crystal, space group, system, functional, remark, result, measured
Ge3Si3N8, R3, -, AM05, doubtful: it includes the strain energy of another functional's geometry, enthalpy of formation -0.60 eV per atom, -
Ba2CaAs2, Cmc2_1, "biaxial ε∥ = +2.4%, (001) plane", DFT (PBEsol), -, hole conductivity effective mass (directional harmonic mean) 0.535 m0; strain energy per atom 6.407 meV per atom; mean in-plane stress σ∥ (positive = tensile) 1.211 GPa, -
Hf3SiO8, C2/m, "biaxial ε∥ = -1%, (010) plane", DFT (PBE), -, conduction-band effective mass 0.70 m0, -
cubic SrTiO3, Pm-3m, started as Pmmm, rigid-ion Morse (force field), -, bulk modulus B0 169 GPa, bulk modulus = 179 GPa